We ran PBEsol on the band of the Si-Cl stretch of Cl bonded to Si (mixed with the motion of the slab's own bonds; one mode per cell) at the reacting site before the step Cl* + H* → HCl(g) (with one atom from each of two neighbouring top atoms that aren't dimerised (SiH-Cl and SiH-H); each site atom also has an outer H) on (001) face of silicon (2×1 structure, rest of the surface covered with H) (cell area 2.4 nm²) (remark: not checked against measurements) and found that its infrared intensity per cell for polarization perpendicular to the surface is 21 km/mol. When the band of the C-C stretch of CH3 bonded to C (mixed with the wag of CH2 bonded to C and Si; one mode per cell) at the reacting site after the step O-H* + Si(nPr)Cl3 → O-Si(nPr)Cl2* + HCl on α-cristobalite SiO2(101) with 4.9 single silanols per nm² (1.6 nm² cell) is calculated with PBEsol (remark: not checked against measurements; the product may have lower forms; rough, from few k-points), the IR intensity per cell summed over both in-plane directions is 14 km/mol. We ran rev-vdW-DF2 on the band of the Si-O stretch of O bonded to two Al and Si (mixed with the skeletal bend at Si bonded to three C and O; one mode per cell) at the reacting site after the step O-H* + SiMe3Cl → O-SiMe3* + HCl on α-Al₂O₃(0001) (hydroxylated, bridging OH: 15.3 nm⁻²) (cell area 1.4 nm²) (remark: not checked against measurements; the product may have lower forms) and found that its infrared intensity per cell for polarization perpendicular to the surface is 140 km/mol. When the band of the symmetric N-H stretch of NH2 bonded to Si (one mode per cell) at the reacting site before the step N-MoF5* + N2H4 → N-MoF4(NHNH2)* + HF (earlier: MoF6 binds at N-H and loses F as HF; one surface proton had also moved) on β-phase Si₃N₄ (0001) surface with areal densities of 6.0 NH₂/nm² and 6.0 NH/nm² (cell area 1.5 nm²) is calculated with PBEsol (remark: not checked against measurements; rough, from few k-points), the IR intensity per cell summed over both in-plane directions is 140 km/mol. We ran r²SCAN+rVV10 on the band of the rock of CH3 bonded to N (the 3rd highest in wavenumber of 3 such; 6 modes per cell) at the reacting site after the step Si-H* + Hf(NMe2)4 → Si-Hf(NMe2)3* + HNMe2 on Si0.5Ge0.5(100)-(2×1), with one H on each dimer atom (1.2 nm² cell) (remark: not checked against measurements; this method's intensities are noisy on Si and Ge, and weak ones by twofold or more; one random arrangement of the alloy; the product may have lower forms) and found that its infrared intensity per cell for polarization perpendicular to the surface is 2.4 km/mol. When the band of the antisymmetric C-H stretch of CH3 bonded to N (2 modes per cell) at the reacting site after the step Ge-H* + SiMe3(NMe2) → Ge-NMe2* + SiHMe3 on H–Ge(100)(2×1) with one Ge–H bond per dimer atom (cell area 1.3 nm²) is calculated with PBEsol (remark: not checked against measurements; the product may have lower forms; rough, from few k-points), the IR intensity per cell summed over both in-plane directions is 18 km/mol. We ran r²SCAN+rVV10 on the band of the bend of OH bonded to Hf (one mode per cell) at the reacting site before the step OH* + EtSH → SEt* + H2O on hydroxylated monoclinic HfO2(-111), with 2.3 terminal OH and 2.3 bridging OH per nm² (1.3 nm² cell) (remark: not checked against measurements) and found that its infrared intensity per cell for polarization perpendicular to the surface is 26 km/mol. We ran PBEsol on the band of the in-plane vibration of H bonded to three Ru (the higher in wavenumber of 2 such; 6 modes per cell) on Ru(0001), with a full layer of H in fcc hollows (cell area 1.0 nm²) (remark: not checked against measurements) and found that its infrared intensity per cell for polarization perpendicular to the surface is 0.0 km/mol.